compound & case & functional & remark & NQCC C_Q for ¹⁷O [MHz] \\
\hline
InGaZnO4 (amorphous, quench rate = 3 K/ps) & O atom (bonded to 2 In and 1 Ga; to 3 In and 1 Ga without the defect; 3.92 Å from the defect) at interstitial H (charge -1; as a hydroxyl; nearest metals Ga at 2.4 Å, Ga at 2.4 Å, Zn at 2.5 Å, In at 3.1 Å and In at 3.2 Å) & LAK on r²SCAN geometries & such values missed their lab check; a learned potential made the glass; metals trap two of the electrons, and in HSE06 such forms are almost never as stable as charge +1; includes a lasting rearrangement of the glass; the sign means little, as η is near 1 & -4.09 \\